{"compound": "scandium trialuminide", "space_group": "Pm-3m", "system": "free-standing 4.01 nm thick (111) film, 17-layer slab at 300 K, current in the [10-1] direction", "method": "DFT (r2SCAN)", "remark": "not checked against measurements", "ballistic conductance per unit width for a Fermi level shift of -0.2 eV [G₀/nm]": 21.4, "ballistic conductance per unit width for a Fermi level shift of -0.1 eV [G₀/nm]": 21.1, "ballistic conductance per unit width for a Fermi level shift of +0.1 eV [G₀/nm]": 19.7, "ballistic conductance per unit width for a Fermi level shift of +0.2 eV [G₀/nm]": 19.0}
{"compound": "iridium", "space_group": "Fm-3m", "system": "free-standing 3.11 nm thick (111) film, 14-atomic-layer slab, ordered H adsorption on the top side at a coverage of 7.8 × 10¹⁴ atoms/cm², conduction along [1-21] at 300 K", "method": "PBEsol on rescaled r2SCAN geometries", "remark": "not checked against measurements", "ballistic conductance per unit width for a Fermi level shift of -0.2 eV [G₀/nm]": 59.9, "ballistic conductance per unit width for a Fermi level shift of -0.1 eV [G₀/nm]": 59.9, "ballistic conductance per unit width for a Fermi level shift of +0.1 eV [G₀/nm]": 61.2, "ballistic conductance per unit width for a Fermi level shift of +0.2 eV [G₀/nm]": 60.7}
{"compound": "Mo3Si", "space_group": "Pm-3n", "system": "free-standing 0.43 nm thick (110) film, 5 atomic layers, both faces Si-terminated, 300 K, current along [1-10]", "method": "PBEsol on rescaled r2SCAN geometries", "remark": "not checked against measurements", "ballistic conductance per unit width for a Fermi level shift of -0.2 eV [G₀/nm]": 5.60, "ballistic conductance per unit width for a Fermi level shift of -0.1 eV [G₀/nm]": 4.78, "ballistic conductance per unit width for a Fermi level shift of +0.1 eV [G₀/nm]": 3.41, "ballistic conductance per unit width for a Fermi level shift of +0.2 eV [G₀/nm]": 3.68}
{"compound": "copper", "space_group": "Fm-3m", "system": "free-standing 5.06 nm thick (110) film, 40-layer slab at 300 K, current in the [001] direction", "method": "PBEsol on rescaled r2SCAN geometries", "remark": "not checked against measurements", "ballistic conductance per unit width for a Fermi level shift of -0.2 eV [G₀/nm]": 62.9, "ballistic conductance per unit width for a Fermi level shift of -0.1 eV [G₀/nm]": 63.8, "ballistic conductance per unit width for a Fermi level shift of +0.1 eV [G₀/nm]": 64.3, "ballistic conductance per unit width for a Fermi level shift of +0.2 eV [G₀/nm]": 64.7}
{"compound": "tungsten", "space_group": "Im-3m", "system": "free-standing 2.24 nm thick (110) film, 10-layer slab at 300 K, current in the [001] direction", "method": "PBEsol on rescaled r2SCAN geometries", "remark": "not checked against measurements", "ballistic conductance per unit width [G₀/nm]": 31.6, "Sharvin conductance per unit area [×10¹⁵ S/m²]": 1.10, "ballistic conductance per area normalized to the bulk value": 1.11, "conductivity relative to bulk at the same constant relaxation time": 0.953}
{"compound": "ruthenium", "space_group": "P63/mmc", "system": "free-standing 1.07 nm thick (0001) film, 5-atomic-layer slab, ordered F adsorption on the top side at a coverage of 7.9 × 10¹⁴ atoms/cm², conduction along [11-20] at 300 K", "method": "RPBE on rescaled r2SCAN geometries", "remark": "not checked against measurements", "ballistic conductance per unit width for a Fermi level shift of -0.2 eV [G₀/nm]": 16.8, "ballistic conductance per unit width for a Fermi level shift of -0.1 eV [G₀/nm]": 18.8, "ballistic conductance per unit width for a Fermi level shift of +0.1 eV [G₀/nm]": 20.2, "ballistic conductance per unit width for a Fermi level shift of +0.2 eV [G₀/nm]": 20.1}
{"compound": "copper dialuminide", "space_group": "I4/mcm", "system": "free-standing 0.57 nm thick (110) film, 5 atomic planes thick, aluminum outermost on each side, initially 1.35 Å from the aluminum plane beneath, conduction along [001] at 300 K", "method": "RPBE on rescaled r2SCAN geometries", "remark": "not checked against measurements", "ballistic conductance per unit width for a Fermi level shift of -0.2 eV [G₀/nm]": 4.45, "ballistic conductance per unit width for a Fermi level shift of -0.1 eV [G₀/nm]": 5.48, "ballistic conductance per unit width for a Fermi level shift of +0.1 eV [G₀/nm]": 6.80, "ballistic conductance per unit width for a Fermi level shift of +0.2 eV [G₀/nm]": 7.04}
{"compound": "NbAs", "space_group": "I41md", "system": "free-standing 0.59 nm thick (001) film, 4 atomic layers, unlike faces with the top one Nb-terminated, with 8.3 H atoms/nm² adsorbed in an ordered layer on the top face, 300 K, current along the more conductive in-plane <100> axis", "method": "DFT (r2SCAN)", "remark": "not checked against measurements; magnetic here, unlike the bulk, perhaps spuriously; functionals differ widely on its moments; very sensitive to the Fermi level", "ballistic conductance per unit width [G₀/nm]": 2.31, "Sharvin conductance per unit area [×10¹⁵ S/m²]": 0.304, "ballistic conductance per area normalized to the bulk value": 6.02, "conductivity relative to bulk at the same constant relaxation time": 4.39, "percentage of ballistic conductance carried by majority-spin electrons [%]": 50, "G_bal/G_bal,clean along the same crystal direction": 1.00}